Computed values

r²SCAN gives cleavage through a sheet of S on Ir sites in the (111) plane of Ir in Fm-3m (3.91 S per nm² or 1 per 4 primitive cells of the plane, neutral cell, cut between atomic planes 2.22 Å apart) (remark: not checked against measurements) a relaxed W_sep (total for the two surfaces) of 3.43 J/m2.
r²SCAN gives cleavage along a (100) plane doped with Ag at Cu sites in copper in Fm3̄m (Γ_Ag = 3.92 nm⁻² (1 per 4 primitive 2D cells), cell charge q = 0, cleaved between atomic planes spaced by 1.79 Å) (remark: not checked against measurements) a relaxed W_sep (total for the two surfaces) of 3.05 J/m2.
r²SCAN gives cleavage along a (0001) plane doped with Ta at Ru sites in ruthenium in P6₃/mmc (Γ_Ta = 5.26 nm⁻² (1 per 3 primitive 2D cells), cell charge q = 0, cleaved between atomic planes spaced by 2.13 Å) (remark: not checked against measurements) a relaxed W_sep (total for the two surfaces) of 5.49 J/m2.
RPBE on rescaled r2SCAN geometries gives cleavage along a (100) plane doped with Sn at Mo sites in molybdenum in Im3̄m (Γ_Sn = 2.52 nm⁻² (1 per 4 primitive 2D cells), cell charge q = 0, cleaved between atomic planes spaced by 1.58 Å) (remark: not checked against measurements; may be of another magnetic state) a relaxed W_sep (total for the two surfaces) of 4.82 J/m2.